First-principles data

[r²SCAN+rVV10] a-Se63Ge20Si12As5 (remark: a learned potential made the glass; this method failed its lab check; its conductivities tend to be low): k_AF (T = 600 K) = 0.155 W m⁻¹ K⁻¹
[r²SCAN+rVV10] a-ZrO2-TiO2 (38 mol% TiO2, balance ZrO2) (remark: a learned potential made the glass; this method failed its lab check; its conductivities tend to be low): k_AF (T = 600 K) = 1.27 W m⁻¹ K⁻¹